[r2SCAN] GaLa in #15, Si-on-Ga substitution, 1 in every 14 substituted: lattice parameter a = 4.588 Å, cell length b = 11.52 Å, lattice parameter c = 4.221 Å, avg. dopant–NN distance (2 neighbors) = 2.561 Å, change in average atomic volume = -0.616 %
[r²SCAN+rVV10] Sb2Se2Te in R-3m, V substituting for Sb, 1 in 14: lattice parameter a = 4.092 Å, lattice parameter c = 29.56 Å, avg. dopant–NN distance (6 neighbors) = 2.733 Å, change in average atomic volume = -1.886 %
[r2SCAN] AlCd₂LiSe₄ in #82, Ga-on-Al substitution, 1 in every 5 substituted: lattice parameter a = 5.895 Å, lattice parameter c = 11.85 Å, avg. dopant–NN distance (4 neighbors) = 2.419 Å, change in average atomic volume = 0.106 %
[r2SCAN] InNi₄Pd in #216, Cu-on-Ni substitution, 25% Cu-doped: lattice parameter a = 6.753 Å, avg. dopant–NN distance (6 neighbors) = 2.388 Å, change in average atomic volume = 1.711 %
[r2SCAN] Zn₃Zr₃N in #227: lattice parameter a = 12.08 Å
[r2SCAN] Zn2VO4 in Imma, Li substituting for Zn (4-fold site), 1 in 8: lattice parameter a = 5.899 Å, cell length b = 5.870 Å, lattice parameter c = 8.469 Å, avg. dopant–NN distance (4 neighbors) = 1.980 Å, change in average atomic volume = -0.803 %
[r2SCAN] ordered Ga₀.₇₅Al₀.₂₅As in #115, Se-on-As substitution (next to 2 Al and 2 Ga), 1 in every 16 substituted: lattice parameter a = 4.035 Å, lattice parameter c = 11.32 Å, avg. dopant–NN distance (4 neighbors) = 2.560 Å, change in average atomic volume = 1.087 %
[r2SCAN] L10 NiFe in P4/mmm: lattice parameter a = 2.514 Å, lattice parameter c = 3.530 Å [expt.: a = 2.533, c = 3.582 Å (tetrataenite, X-ray diffraction)]
[r2SCAN] Zr₂MgAs₂ in #127, Sc-on-Zr substitution, 1 in every 12 substituted: lattice parameter a = 7.342 Å, lattice parameter c = 3.607 Å, avg. dopant–NN distance (13 neighbors) = 3.114 Å, change in average atomic volume = 0.007 %
[HSE06] Sr2CaNAs in Imma, Bi substituting for As, 1 in 8: lattice parameter a = 7.194 Å, cell length b = 9.499 Å, lattice parameter c = 7.272 Å, avg. dopant–NN distance (11 neighbors) = 3.538 Å, change in average atomic volume = 1.172 %
[r2SCAN] CuAgScY in #216: lattice parameter a = 6.894 Å, density = 6.188 g/cm³, mean nearest-neighbour (NN) spacing = 2.985 Å, shortest interatomic distance = 2.985 Å
[r2SCAN] PdRbF₆ in #166: lattice parameter a = 7.650 Å, lattice parameter c = 7.485 Å, density = 4.017 g/cm³, mean nearest-neighbour (NN) spacing = 2.007 Å, shortest interatomic distance = 1.879 Å
[r2SCAN] L12 Ni₃Ge in #221: lattice parameter a = 3.533 Å [expt.: a = 3.56 Å (L1_2)]
[r2SCAN] Mg4SeTe3 in R3m: lattice parameter a = 4.474 Å, lattice parameter c = 43.92 Å
[PBEsol] Sn7Si9 in Cm, As substituting for Si (site 3 of 9), 1 in 27: lattice parameter a = 7.240 Å, cell length b = 4.187 Å, lattice parameter c = 27.54 Å, avg. dopant–NN distance (4 neighbors) = 2.603 Å, change in average atomic volume = 0.152 %
[r2SCAN] SnPb₄Se₅ in #166: lattice parameter a = 4.345 Å, lattice parameter c = 53.27 Å